Computed values

Formula; Case; Theory; Heat of adsorption [kJ/mol]; Intracrystalline diffusion barrier [RT]; log10 of the Henry coefficient in mmol g⁻¹ bar⁻¹
CAN-structured SiO₂ molecular sieve under 1.5 bar at 285 K; pure xenon gas; PBE-D4; 38.4; 0.142; 3.22